Calculated properties

crystal	symmetry	functional	mean net atomic charge of Eu from Bader analysis [e]	mean net atomic charge of Ir from Bader analysis [e]	mean net atomic charge of Ge from Bader analysis [e]
rhombohedral EuGe7Ir3	R-3c	DFT-r2SCAN	1.46	-0.99	0.22